Computed values

reaction AlH2(hfac)* → AlH(hfac)* + H* on Al-terminated θ-CuAl2(001), hfac: hexafluoroacetylacetonate / rev-vdW-DF2 / Al-H distance in the transition state (breaking bond): 2.95 Å / magnitude of the transition state's imaginary frequency (rigid slab): 460 cm-1 / net Bader charge on the adsorbate in the transition state: -2.03 e / zero-point correction to the forward barrier: -0.07 eV
bond-breaking step that turns adsorbed AlH(CH3) into adsorbed Al(CH3) plus hydrogen adatom on Al/Ir-terminated IrAl(110) / rev-vdW-DF2 / Al-H distance in the transition state (breaking bond): 2.97 Å / magnitude of the transition state's imaginary frequency (rigid slab): 348 cm-1 / net Bader charge on the adsorbate in the transition state: 1.11 e / zero-point correction to the forward barrier: -0.06 eV
the reaction AlHBr2* → AlBr2* + H* on Al-terminated Al3Ti(110) / rev-vdW-DF2 / Al-H distance in the transition state (breaking bond): 2.84 Å / magnitude of the transition state's imaginary frequency (rigid slab): 482 cm-1 / net Bader charge on the adsorbate in the transition state: -1.44 e / zero-point correction to the forward barrier: -0.07 eV
bond-breaking step that turns adsorbed AlH3Cl into adsorbed AlH2Cl plus hydrogen adatom on Al/Rh-terminated RhAl(110) / rev-vdW-DF2 / Al-H distance in the transition state (breaking bond): 2.58 Å / magnitude of the transition state's imaginary frequency (rigid slab): 328 cm-1 / net Bader charge on the adsorbate in the transition state: -0.02 e / zero-point correction to the forward barrier: -0.05 eV
the reaction AlH2I* → AlHI* + H* on Al/Co-terminated CoAl(110) / rev-vdW-DF2 / Al-H distance in the transition state (breaking bond): 2.15 Å / magnitude of the transition state's imaginary frequency (rigid slab): 221 cm-1 / net Bader charge on the adsorbate in the transition state: 0.35 e / zero-point correction to the forward barrier: -0.02 eV
the reaction AlH3(N(CH3)3)* → AlH2(N(CH3)3)* + H* on Al-terminated RuAl(100) precovered with 22.3 Ru per nm², 1.07 nm² cell / rev-vdW-DF2 (remark: the layer is metastable) / Al-H distance in the transition state (breaking bond): 2.81 Å / magnitude of the transition state's imaginary frequency (rigid slab): 368 cm-1 / net Bader charge on the adsorbate in the transition state: 0.90 e / zero-point correction to the forward barrier: -0.04 eV
surface reaction AlH2I* → AlHI* + H* on the Al-terminated γ-TiAl(110) surface / rev-vdW-DF2 / Al-H distance in the transition state (breaking bond): 2.24 Å / magnitude of the transition state's imaginary frequency (rigid slab): 50 cm-1 / net Bader charge on the adsorbate in the transition state: -1.54 e / zero-point correction to the forward barrier: -0.05 eV